crystal  system  method  remark  result
Si on the Sc site at the Σ5 (310)[001] symmetric tilt grain boundary of L1_2 Al3Sc  0.95 solutes per nm² of boundary  RPBE  not checked against measurements  E_seg at the most stable site vs. the same site type in bulk Al3Sc (negative if bound) -1.24 eV
β-Si3N4(0001) passivated by 6.0 NH2 and 6.0 NH per nm²  etch step (*N)SiF3 + H2O(g) + H2O(g) → *NH + H2O(g) + SiF3(OH)(g) (H2O breaking the last Si-N back bond, with a second H2O as the proton's relay; once the site has reacted with 2 HF; the site also has a dative bond), A = 1.50 nm² per surface cell  ωB97M-V//r2SCAN+rVV10  r2SCAN+rVV10 missed its lab check on barriers; a higher saddle may lie on the way; other bonds change too; the by-product is still bonded; the reference surface relaxed to a lower form  reverse barrier from the adsorbed products 1.65 eV; max_(i<j) (Ej − Ei) along the reaction path, including desorption 1.37 eV